Computed values

DFT (r2SCAN) predicts that a neutral missing N atom (site 1 of 4) in Al₂TaNbN₄O₂ (#1) (30-atom host supercell) has a cell spin magnetic moment of 1 μB and a largest atomic spin magnetic moment of 0.143 μB.
DFT (LDA) predicts that N substituting for O (site 1 of 4) in Mg₄CdCuO₆ (#10) (4.17% N substitution) (remark: doubtful) has a cell spin magnetic moment of 5.002 μB.
r²SCAN+D3(BJ) gives a neutral Ga vacancy in spinel CdGa2O4 (Fd-3m) (28-atom cell) a cell spin magnetic moment of 3 μB and a largest atomic spin magnetic moment of 0.399 μB.
DFT (PBEsol) predicts that Cl substituting for Se in MgPbSSe (R3m) (25% Cl) (remark: doubtful) has a cell spin magnetic moment of 0.212 μB and a largest atomic spin magnetic moment of 0.015 μB.
hybrid DFT (HSE06) gives a neutral missing As atom (next to 3 Al and 1 In) in In₂Ga₃Al₂As₇ (#1) (28-atom host supercell) (remark: doubtful) a cell spin magnetic moment of 0.000 μB and a largest atomic spin magnetic moment of 0.000 μB.
optB88-vdW gives S substituting for Br in Li₅Cl₃Br₂ (#166) (1 out of 8) (remark: doubtful: the moment doesn't fit the electron count, so bands are partly filled on this k-mesh) a cell spin magnetic moment of 0.778 μB and a largest atomic spin magnetic moment of 0.498 μB.
DFT (r2SCAN) predicts that Hf substituting for Nb in K₂TaNbO₆ (#6) (1 out of 4) (remark: doubtful) has a cell spin magnetic moment of 1 μB.
RPBE gives a sheet of BC8 (far pair) (remark: doubtful) a cell spin magnetic moment of 0.050 μB.
DFT (PBEsol) gives P substituting for Se in Na₂MgSe₂ (#72) (1 out of 12) a cell spin magnetic moment of 0.999 μB and a largest atomic spin magnetic moment of 0.291 μB.
DFT (r2SCAN) gives CoRu₇Ge₄Si₄ (#1) (two widely spaced dopants) (remark: doubtful: the moment doesn't fit the electron count, so bands are partly filled on this k-mesh) a cell spin magnetic moment of 2.745 μB and a largest atomic spin magnetic moment of 1.308 μB.
DFT (PBE) predicts that Na substituting for Mg (site 1 of 2) in olivine-type Mg₂SnS₄ (1 out of 8) (remark: doubtful: the moment doesn't fit the electron count, so bands are partly filled on this k-mesh) has a cell spin magnetic moment of 0.584 μB and a largest atomic spin magnetic moment of 0.064 μB.
vdW-DF-cx predicts that In substituting for Si in SnSiO₄ (#65) (1 out of 4) (remark: doubtful) has a cell spin magnetic moment of 0.068 μB and a largest atomic spin magnetic moment of 0.009 μB.
DFT (r2SCAN) predicts that a neutral Cu-on-Cr antisite in CuCrS2 (R3m) (28-atom cell) has a cell spin magnetic moment of 16.04 μB and a largest atomic spin magnetic moment of 3.020 μB.
optB88-vdW gives a neutral missing Cl atom (2-fold site) in ZrCl₄ (#13) (30-atom host supercell) a cell spin magnetic moment of 1 μB and a largest atomic spin magnetic moment of 0.506 μB.
DFT (PBE) predicts that Sn substituting for P (site 5 of 5) in In₇P₅As₂ (#160) (6.67% Sn substitution) (remark: doubtful) has a cell spin magnetic moment of 0.415 μB and a largest atomic spin magnetic moment of 0.051 μB.
SCAN predicts that a neutral missing Zn atom (site 4 of 4) in MgZn₄O₅ (#160) (30-atom host supercell) has a cell spin magnetic moment of 1.998 μB and a largest atomic spin magnetic moment of 0.256 μB.
DFT (r2SCAN) gives Si substituting for Tl (site 1 of 2) in Cs2Tl2Cl3F3 (R3m) (1 in 6) a cell spin magnetic moment of 1 μB and a largest atomic spin magnetic moment of 0.249 μB.
BLYP predicts that I substituting for S (site 1 of 2) in Zn₅S₄Te (#119) (25% I substitution) (remark: doubtful) has a cell spin magnetic moment of 0.017 μB and a largest atomic spin magnetic moment of 0.003 μB.
r²SCAN+D4 gives Sb substituting for Se (site 1 of 3) in Zn₆S₂Se₃Te (#156) (1 out of 9) (remark: doubtful) a cell spin magnetic moment of 0.495 μB and a largest atomic spin magnetic moment of 0.112 μB.
DFT (PBE) predicts that a neutral missing Co atom (6-fold site) in cubic Co₃O₄ (28-atom host supercell) (remark: doubtful) has a cell spin magnetic moment of 0.287 μB and a largest atomic spin magnetic moment of 2.396 μB.
DFT (PBE) predicts that a neutral missing Ga atom in Ga₂AlN₃ (#119) (30-atom host supercell) has a cell spin magnetic moment of 3 μB and a largest atomic spin magnetic moment of 0.233 μB.
DFT (PBEsol) gives Br substituting for Te (next to 1 Cd and 3 Mn) in CdMnTe₂ (#8) (1 out of 16) (remark: doubtful) a cell spin magnetic moment of 0.025 μB and a largest atomic spin magnetic moment of 4.065 μB.
DFT (r2SCAN) gives a neutral missing Zn atom in ZnCr₂O₄ (#141) (28-atom host supercell) a cell spin magnetic moment of 0.000 μB and a largest atomic spin magnetic moment of 2.338 μB.
revPBE predicts that vanadium substituting for Ti (site 2 of 2) in BaSrTi₂O₆ (#6) (12.5% V substitution) has a cell spin magnetic moment of 1 μB and a largest atomic spin magnetic moment of 0.730 μB.